Computed values

## reaction (CH3)2NNH2* → N(CH3)2* + NH2* on Rh(111) precovered with 1.9 acac per nm², 1.57 nm² cell, acac: acetylacetonate
r2SCAN+rVV10//rev-vdW-DF2 results
remark: the same calculation in rev-vdW-DF2 missed its lab check on clean surfaces' barriers; the slab's lower magnetic state isn't used
activation energy from the adsorbed reactant: 0.69 eV

## Al(CH3)3* dissociation into Al(CH3)2* and CH3* on Cl-precovered Mo(110) (5.3 Cl/nm²), 1.12 nm² cell
r2SCAN+rVV10//rev-vdW-DF2 results
remark: the same calculation in rev-vdW-DF2 missed its lab check on clean surfaces' barriers; an adsorbed state may be short-lived; the layer rearranges into a higher form than its reference, and a lower one may exist
activation energy from the adsorbed reactant: 0.32 eV

## dissociation of adsorbed CH3CH(CH3)OH into adsorbed CH3C(CH3)OH and H on Ru(0001) with 1.9 preadsorbed Cp ligands per nm², 1.59 nm² cell
RPBE//rev-vdW-DF2 results
remark: the reactant is unbound in this method, so this means little
activation energy from the adsorbed reactant: 1.33 eV

## loss of adsorbed cyclo[CCH2CH2CHCHCH2CH2CH] from adsorbed Ir(cyclo[CCH2CH2CHCHCH2CH2CH])(EtCp), leaving adsorbed Ir(EtCp), on Ir(100)
r2SCAN+rVV10//rev-vdW-DF2 results
remark: the same calculation in rev-vdW-DF2 missed its lab check; an adsorbate's ring lies on the surface, and has nearly left its metal; the saddle has no imaginary mode on a rigid slab; the barrier may be too low, as DFT didn't follow the whole path
activation energy from the adsorbed reactant: 0.99 eV